Simulation summary

Calculations on an isolated Co adatom at the B-type step (triangular microfacet) on Ag(111) with PBEsol yield an E_step − E_terrace (adatom at the lower step edge) of -0.729 eV.
With r2SCAN+rVV10, we obtain for a single Ti adatom at an A step (with a square microfacet) of Au(111) (remark: the adatom is metastable, as it's lower once it enters or rearranges the surface) an E_step − E_terrace (adatom at the lower step edge) of -1.059 eV.
Calculations on an isolated Mn adatom at a close-packed step edge of Pt(100) with r2SCAN+rVV10 yield an E_step − E_terrace (adatom at the lower step edge) of -0.280 eV.
Calculations on an isolated Ni adatom at a close-packed step edge of Rh(100) with PBEsol yield an E_step − E_terrace (adatom at the lower step edge) of -0.427 eV.